First-principles data

compound & system & theory & remark & result \\
\hline
vacuum-separated ZrO$_{2}$ (001) slab containing 12 cation planes and constructed from the non-centrosymmetric orthorhombic structure (space group Pca2_1) & c-axis polarization, 1×2 surface periodicity, positive face gaining and negative face losing 1 O²⁻ per 53 Å² & LDA on r2SCAN+rVV10 geometries & not checked against measurements & surface energy (mean of both faces) 2.06 J/m²; excess energy over the monoclinic bulk crystal (space group P21/c) 325.7 meV per cation; relative energy of the parent bulk polymorph, referenced to bulk monoclinic P21/c 40.1 meV per cation; electron potential energy in vacuum outside the positive polar surface minus that outside the negative one -0.29 eV \\
unsupported ($\bar{1}$01) nanosheet comprising 8 cationic layers of m-Hf$_{0.5}$Zr$_{0.5}$O$_{2}$ (P21/c) & alternating planes of hafnium and zirconium, subjected to a biaxial strain of +1.5%, pristine surfaces & PBEsol on r2SCAN+rVV10 geometries & not checked against measurements & surface energy (mean of both faces, relative to the equally strained crystal) 1.33 J/m²; energy with respect to strain-free monoclinic bulk (P21/c) 397.0 meV per cation; energy of the bulk counterpart under the same strain above the strain-free bulk P21/c phase 23.0 meV per cation; absolute vacuum-level difference between the two surfaces 0.00 eV \\
unsupported ($\bar{1}$11) nanosheet comprising 2 cationic layers of m-HfO$_{2}$ (P21/c) & no adsorbates & PBEsol in Quantum ESPRESSO on r2SCAN+rVV10 geometries & not checked against measurements & surface energy (mean of both faces) 1.16 J/m² \\